DFT results

At the WC level, TiIrRh2 (P4/mmm, #123) (remark: doubtful: it includes the strain energy of another functional's geometry) shows an energy of mixing from TiIr3 and TiRh3 in the Pm-3m structure of -2.407 meV/atom.
According to HISS, Hf6Ta2Si2GeC (C2, #5) has a density of states within about 0.4 eV of the Fermi level of 0.296 states/eV per atom and an energy of mixing from Hf3TaSiGe and Hf3TaSiC in the Aem2 structure of 53.88 meV/atom.
At the RS-DDH level, a Fe_Ta center in M-type lutetium tantalate (C2/c, #15) (1 in 4) shows a theoretical widest gap near the Fermi level of 2.773 eV, a theoretical gap between filled and empty levels of 2.773 eV, a net spin moment of the cell of 3 μB and a largest spin moment on one atom of 2.682 μB.
At the DFT (LDA) level, a neutral Vac_Sc center (site 2 of 3) in Sc5BiSe4 (Immm, #71) (30-atom cell, from the pure elements) (remark: doubtful: it includes the strain energy of another functional's geometry) shows a defect formation energy of 1.35 eV.